β-Ga2O3 (C2/m) with Sn on 4.17% of the Ga sites (1.6×10²¹ cm⁻³), periodic array of neutral dopants, site beside 6 O, at the undoped r2SCAN lattice, site symmetry m, no spin-orbit coupling; LAK on r2SCAN geometries (remark: the same calculation in HSE06 missed its lab check; the Fermi level is uncertain); height of the Fermi level above the valence band top: 4.500 eV; doping-induced increase in optical bandgap: 1.268 eV